{"compound": "TaNO", "space_group": "C2/m, no. 12", "method": "r²SCAN", "lowest q = 0 optical phonon frequency ν_opt (minus sign if imaginary) [cm⁻¹]": 71.71, "average ε_∞": 6.715, "mean long-wavelength refractive index": 2.591}
{"compound": "PdPtSc₂", "space_group": "P4/mmm, no. 123", "method": "WC+SOC", "mean density of states in a window of roughly ±0.2 eV centred on E_F [states/eV per atom]": 0.631, "⟨v_F⟩ [10⁵ m/s]": 5.897}
{"compound": "AgLa₃N₃", "space_group": "P4/mmm, no. 123", "method": "HSE06", "mean density of states in a window of roughly ±0.2 eV centred on E_F [states/eV per atom]": 0.273}
{"compound": "SnGe₃O₆", "space_group": "R3, no. 146", "system": "at p = 1.5 GPa", "method": "r2SCAN+rVV10", "remark": "without LO-TO splitting", "highest-frequency Γ mode without LO–TO splitting [cm⁻¹]": 679}
{"compound": "KAgB2O4", "space_group": "Cm", "method": "PBEsol", "bulk modulus B_0 [GPa]": 40}
{"compound": "Sb₃AsS₂Se₄", "space_group": "Cm, no. 8", "method": "r2SCAN+D3(BJ)", "mean nearest-neighbour (NN) distance of antimony for a coordination number of 6 [Å]": 2.825, "mean nearest-neighbour (NN) distance of arsenic for a coordination number of 6 [Å]": 2.772}
{"compound": "Ca₄S₃Se", "space_group": "P4/mmm, no. 123", "system": "at p = 1.5 GPa", "method": "HSE06", "calculated band-gap energy [eV]": 3.17}
{"compound": "ZrSbSe", "space_group": "Immm", "method": "r²SCAN", "lowest q = 0 optical phonon frequency ν_opt (minus sign if imaginary) [cm⁻¹]": 76.08}